DFT results

Formula & Space group & Functional & Result \\
\hline
LaYCu2O2Se2 & #99 & r2SCAN shifted to the HSE06 gap & static refractive index n(0) 2.60; electronic dielectric constant 6.77; index of refraction n for 589 nm light 2.81; optical anisotropy Δn in the long-wavelength limit 0.100; birefringence (λ = 589 nm) 0.170; energy at which direct absorption first reaches 1 per micrometre 2.42 eV \\
KRaLaWO6 & #216 & r2SCAN shifted to the HSE06 gap & static refractive index n(0) 2.05; electronic dielectric constant 4.19; index of refraction n for 589 nm light 2.10; Abbe no. 25; energy at which direct absorption first reaches 1 per micrometre 4.34 eV; computed absorption onset relative to the band gap 0.42 eV \\
K2PbCoO4 & #82 & r2SCAN+U shifted to the HSE06 gap & static refractive index n(0) 2.12; electronic dielectric constant 4.49; index of refraction n for 589 nm light 2.37; optical anisotropy Δn in the long-wavelength limit 0.025; birefringence (λ = 589 nm) 0.418; energy at which direct absorption first reaches 1 per micrometre 1.36 eV \\
K2BiF5 & #62 & r2SCAN shifted to the HSE06 gap & static refractive index n(0) 1.56; electronic dielectric constant 2.44; index of refraction n for 589 nm light 1.58; optical anisotropy Δn in the long-wavelength limit 0.016; birefringence (λ = 589 nm) 0.017; Abbe no. 48 \\
Cs8Bi2Te & Immm & r2SCAN shifted to the HSE06 gap + spin-orbit coupling & static refractive index n(0) 2.63; electronic dielectric constant 6.90; index of refraction n for 589 nm light 3.11; optical anisotropy Δn in the long-wavelength limit 0.080; birefringence (λ = 589 nm) 0.338; energy at which direct absorption first reaches 1 per micrometre 0.95 eV \\
Ac2MgCoO6 & Fm-3m & r2SCAN+U shifted to the HSE06 gap & static refractive index n(0) 2.29; electronic dielectric constant 5.25; index of refraction n for 589 nm light 2.43; Abbe no. 9.7; energy at which direct absorption first reaches 1 per micrometre 2.85 eV; computed absorption onset relative to the band gap 0.01 eV \\
CsRbOsF6 & #149 & r2SCAN shifted to the HSE06 gap & static refractive index n(0) 1.45; electronic dielectric constant 2.09; index of refraction n for 589 nm light 1.46; optical anisotropy Δn in the long-wavelength limit 0.012; birefringence (λ = 589 nm) 0.012; energy at which direct absorption first reaches 1 per micrometre 6.75 eV \\
AlNpF6 & #225 & r2SCAN shifted to the HSE06 gap & static refractive index n(0) 1.40; electronic dielectric constant 1.97; index of refraction n for 589 nm light 1.41; Abbe no. 62; energy at which direct absorption first reaches 1 per micrometre 5.52 eV; computed absorption onset relative to the band gap 1.82 eV \\
CsMgFe2Cl8 & P-1 & r2SCAN+U+rVV10 shifted to the HSE06 gap & static refractive index n(0) 1.78; electronic dielectric constant 3.16; index of refraction n for 589 nm light 1.83; optical anisotropy Δn in the long-wavelength limit 0.041; birefringence (λ = 589 nm) 0.052; energy at which direct absorption first reaches 1 per micrometre 1.59 eV \\
ZnInTiF6 & #15 & r2SCAN+U shifted to the HSE06 gap & static refractive index n(0) 1.60; electronic dielectric constant 2.57; index of refraction n for 589 nm light 1.63; optical anisotropy Δn in the long-wavelength limit 0.012; birefringence (λ = 589 nm) 0.014; Abbe no. 30 \\
Rb2KAl3F12 & #166 & r2SCAN shifted to the HSE06 gap & static refractive index n(0) 1.38; electronic dielectric constant 1.92; index of refraction n for 589 nm light 1.39; optical anisotropy Δn in the long-wavelength limit 0.000; birefringence (λ = 589 nm) 0.000; Abbe no. 130 \\
CsTbCdSe3 & #63 & r2SCAN+rVV10 shifted to the HSE06 gap & static refractive index n(0) 2.32; electronic dielectric constant 5.37; index of refraction n for 589 nm light 2.46; optical anisotropy Δn in the long-wavelength limit 0.124; birefringence (λ = 589 nm) 0.160; Abbe no. 12 \\